[harmonic free energies on rev-vdW-DF2] an adlayer of atomic H on Cu(111), 0.9 nm² cell (remark: rough, and ignores reactions): equilibrium coverage (200 °C, under 10 Pa of H2) = 0.0 per nm², equilibrium coverage (300 °C, under 10 Pa of H2) = 0.0 per nm², equilibrium coverage (400 °C, under 10 Pa of H2) = 0.0 per nm²
[harmonic free energies on optB88-vdW//rev-vdW-DF2] CO/C54-TiSi2(131) adlayer (Si/Ti-terminated substrate, axes a < b < c), cell cross-section 1.11 nm^2 (remark: not checked against measurements; rough, and ignores reactions): equilibrium coverage (200 °C, under 10 Pa of CO) = 7.2 per nm², equilibrium coverage (300 °C, under 10 Pa of CO) = 0.9 per nm², equilibrium coverage (400 °C, under 10 Pa of CO) = 0.9 per nm²
[harmonic free energies on rev-vdW-DF2] NH3 adsorbate layer on the Si termination of HfSi(210) (axis convention b < c < a), cell cross-section 1.07 nm^2 (remark: not checked against measurements; rough, and ignores reactions): equilibrium coverage (200 °C, under 10 Pa of NH3) = 1.9 per nm², equilibrium coverage (300 °C, under 10 Pa of NH3) = 0.0 per nm², equilibrium coverage (400 °C, under 10 Pa of NH3) = 0.0 per nm²
[harmonic free energies on r2SCAN+rVV10//rev-vdW-DF2] layer of adsorbed CO on silicon-terminated Mo5Si3 (110), cell cross-section 1.01 nm^2 (remark: not checked against measurements; rough, and ignores reactions): equilibrium coverage (200 °C, under 10 Pa of CO) = 4.0 per nm², equilibrium coverage (300 °C, under 10 Pa of CO) = 4.0 per nm², equilibrium coverage (400 °C, under 10 Pa of CO) = 1.0 per nm²
[harmonic free energies on rev-vdW-DF2] an adlayer of NH3 on Mo/Si-terminated tetragonal MoSi2(110), 1.25 nm² cell (remark: not checked against measurements; rough, and ignores reactions): equilibrium coverage (200 °C, under 10 Pa of NH3) = 0.8 per nm², equilibrium coverage (300 °C, under 10 Pa of NH3) = 0.0 per nm², equilibrium coverage (400 °C, under 10 Pa of NH3) = 0.0 per nm²
[harmonic free energies on RPBE//rev-vdW-DF2] an adlayer of CO on Pt(111), 1.29 nm² cell (remark: rough, and ignores reactions): equilibrium coverage (200 °C, under 10 Pa of CO) = 4.7 per nm², equilibrium coverage (300 °C, under 10 Pa of CO) = 0.0 per nm², equilibrium coverage (400 °C, under 10 Pa of CO) = 0.0 per nm²
[harmonic free energies on rev-vdW-DF2] NH3 adlayer on Si-terminated MnP-type RhSi(011) (b < a < c), cell cross-section 1.58 nm^2 (remark: not checked against measurements; rough, and ignores reactions): equilibrium coverage (200 °C, under 10 Pa of NH3) = 0.6 per nm², equilibrium coverage (300 °C, under 10 Pa of NH3) = 0.0 per nm², equilibrium coverage (400 °C, under 10 Pa of NH3) = 0.0 per nm²
[harmonic free energies on optB88-vdW//rev-vdW-DF2] atomic F adlayer on Hf/N-terminated HfN(100), cell cross-section 1.03 nm^2 (remark: not checked against measurements; rough, and ignores reactions; a lower bound, as no denser layer was counted): equilibrium coverage (200 °C, under 10 Pa of F2) = 19.5 per nm², equilibrium coverage (300 °C, under 10 Pa of F2) = 19.5 per nm², equilibrium coverage (400 °C, under 10 Pa of F2) = 19.5 per nm²
[harmonic free energies on optB88-vdW//rev-vdW-DF2] overlayer of atomic nitrogen on the Sc/Si-terminated (010) surface of ScSi (lattice parameters c < a < b), cell cross-section 1.16 nm^2 (remark: not checked against measurements; rough, and ignores reactions; a lower bound, as no denser layer was counted): equilibrium coverage (200 °C, under 10 Pa of N2) = 15.5 per nm², equilibrium coverage (300 °C, under 10 Pa of N2) = 15.5 per nm², equilibrium coverage (400 °C, under 10 Pa of N2) = 15.5 per nm²
[harmonic free energies on optB88-vdW//rev-vdW-DF2] an adlayer of NH3 on Ru(10-11), 0.93 nm² cell (remark: rough, and ignores reactions): equilibrium coverage (200 °C, under 10 Pa of NH3) = 1.1 per nm², equilibrium coverage (300 °C, under 10 Pa of NH3) = 0.0 per nm², equilibrium coverage (400 °C, under 10 Pa of NH3) = 0.0 per nm²
[harmonic free energies on RPBE//rev-vdW-DF2] layer of surface-bound N atoms on (021)-oriented ZrSi2 with silicon termination (unit cell with c < a < b), cell cross-section 0.92 nm^2 (remark: not checked against measurements; rough, and ignores reactions): equilibrium coverage (200 °C, under 10 Pa of N2) = 1.1 per nm², equilibrium coverage (300 °C, under 10 Pa of N2) = 1.1 per nm², equilibrium coverage (400 °C, under 10 Pa of N2) = 0.0 per nm²